[DFT-r2SCAN] Pd3Sb in I4/mmm: ρ = 11.28 g/cm³, atomisation energy per atom = 4.08 eV/atom, density of states at the Fermi level = 0.655 per eV per atom
[DFT-r2SCAN] MgBeO2 in Pmn21: ρ = 3.27 g/cm³, decomposition energy (negative if stable) = 99 meV per atom, atomisation energy per atom = 5.67 eV/atom
[DFT-r2SCAN] GdFeO3-type BiO3Rh: ρ = 9.82 g/cm³, decomposition energy (negative if stable) = 26 meV per atom, atomisation energy per atom = 4.32 eV/atom
[r2SCAN+U+rVV10] Rb2VI4Cl2 in C2/m: ρ = 4.21 g/cm³, decomposition energy (negative if stable) = 82 meV per atom
[DFT-r2SCAN] ZrVGe2 in Pbam, no spin: ρ = 7.22 g/cm³, atomisation energy per atom = 5.15 eV/atom, density of states at the Fermi level = 0.563 per eV per atom
[DFT-r2SCAN] GeIrLi2O6 in P2221, no. 17: ρ = 6.33 g/cm³, decomposition energy (negative if stable) = 42 meV per atom, atomisation energy per atom = 4.65 eV/atom
[r2SCAN+U] H4O9Si2V3 in P31m, no. 157: ρ = 3.20 g/cm³, decomposition energy (negative if stable) = 41 meV per atom
[DFT-r2SCAN] CoN3Sr4 in C2/m, no. 12: ρ = 4.16 g/cm³, decomposition energy (negative if stable) = 9 meV per atom, atomisation energy per atom = 3.96 eV/atom, density of states at the Fermi level = 0.12 per eV per atom
[r2SCAN+U+rVV10] I5VY in Cmcm, no. 63: ρ = 4.63 g/cm³, decomposition energy (negative if stable) = 120 meV per atom
[DFT-r2SCAN] AgSiTa3 in Cm, no. 8: ρ = 13.37 g/cm³, decomposition energy (negative if stable) = 88 meV per atom, atomisation energy per atom = 6.58 eV/atom
[DFT-r2SCAN] Ag2O5PtZr in P4/mcc, no. 124: ρ = 7.90 g/cm³, decomposition energy (negative if stable) = 206 meV per atom, atomisation energy per atom = 4.78 eV/atom, density of states at the Fermi level = 0.36 per eV per atom
[r2SCAN+rVV10] NiSb2Te5 in R-3m, no. 166: ρ = 6.94 g/cm³, decomposition energy (negative if stable) = 65 meV per atom, atomisation energy per atom = 2.98 eV/atom, density of states at the Fermi level = 0.41 per eV per atom
[r2SCAN+rVV10] AuSnF3 in P3: ρ = 7.64 g/cm³, decomposition energy (negative if stable) = 77 meV per atom, atomisation energy per atom = 4.03 eV/atom, density of states at the Fermi level = 0.06 per eV per atom
[r2SCAN+rVV10] ordered Hg0.5Zn0.5As2 in F222, no. 22: ρ = 6.76 g/cm³, decomposition energy (negative if stable) = 60 meV per atom, atomisation energy per atom = 2.49 eV/atom
[r2SCAN+U] GeNiO3 in Pna21, no. 33: ρ = 5.72 g/cm³
[r2SCAN+rVV10] YBi2SbTe6 in Pm: ρ = 6.69 g/cm³, decomposition energy (negative if stable) = 16 meV per atom, atomisation energy per atom = 3.30 eV/atom
[r2SCAN+rVV10] GaS5SnTa in P1, no. 1: ρ = 4.82 g/cm³, decomposition energy (negative if stable) = 68 meV per atom, atomisation energy per atom = 4.59 eV/atom, density of states at the Fermi level = 0.16 per eV per atom
[r2SCAN+U] rutile F2Mg: ρ = 3.18 g/cm³ [experimental value: density 3.18 g/cm³ (Irtran-1)]
[DFT-r2SCAN] La2YGaO6 in R-3: ρ = 6.53 g/cm³, atomisation energy per atom = 6.49 eV/atom
[r2SCAN+rVV10] In2TeSe5 in P3m1: ρ = 5.68 g/cm³, decomposition energy (negative if stable) = 10 meV per atom, atomisation energy per atom = 3.08 eV/atom
[r2SCAN+rVV10] As4Sb2Zn3 in P21/c, no. 14: ρ = 5.37 g/cm³, decomposition energy (negative if stable) = 0 meV per atom, atomisation energy per atom = 2.70 eV/atom
[DFT-r2SCAN] Nb5O7 in Cmmm, no. 65: ρ = 6.52 g/cm³, decomposition energy (negative if stable) = 41 meV per atom, atomisation energy per atom = 6.82 eV/atom, density of states at the Fermi level = 0.18 per eV per atom
[DFT-r2SCAN] C4ScTa4Zr in R-3m, no. 166: ρ = 11.22 g/cm³, decomposition energy (negative if stable) = -2 meV per atom, atomisation energy per atom = 7.99 eV/atom, density of states at the Fermi level = 0.25 per eV per atom
[r2SCAN+U] ordered Zr0.5Ti0.5O2 in C2, no. 5: ρ = 4.34 g/cm³ [experimental value: Zr0.5Ti0.5O2 (orthorhombic, Pbcn): density 5.15 g/cm³ (theoretical density from unit cell)]
[r2SCAN+rVV10] BiNbSbSe6 in P1: ρ = 6.38 g/cm³, decomposition energy (negative if stable) = 50 meV per atom, atomisation energy per atom = 3.66 eV/atom, density of states at the Fermi level = 0.18 per eV per atom
[r2SCAN+U+rVV10] BiCoGeO5 in Pbam: ρ = 7.69 g/cm³, decomposition energy (negative if stable) = 55 meV per atom
[DFT-r2SCAN] MgNb2Si in C2/m, no. 12: ρ = 5.51 g/cm³, decomposition energy (negative if stable) = 64 meV per atom, atomisation energy per atom = 5.24 eV/atom, density of states at the Fermi level = 0.57 per eV per atom
[r2SCAN+rVV10] MgRu2Te5 in Imm2: ρ = 7.52 g/cm³, decomposition energy (negative if stable) = 257 meV per atom, atomisation energy per atom = 3.78 eV/atom, density of states at the Fermi level = 0.19 per eV per atom
[r2SCAN+rVV10] AuCoSe2 in R-3m, no. 166, no spin: ρ = 8.86 g/cm³, atomisation energy per atom = 3.80 eV/atom, density of states at the Fermi level = 0.068 per eV per atom
[DFT-r2SCAN] N5NbWZr in P21/c, no. 14: ρ = 6.87 g/cm³
[DFT-r2SCAN] AlN5W3 in Pmn21, no. 31: ρ = 11.68 g/cm³, atomisation energy per atom = 6.46 eV/atom, density of states at the Fermi level = 0.12 per eV per atom
[DFT-r2SCAN] PtGe2 in Fm-3m, no spin: ρ = 10.38 g/cm³, atomisation energy per atom = 4.75 eV/atom, density of states at the Fermi level = 0.368 per eV per atom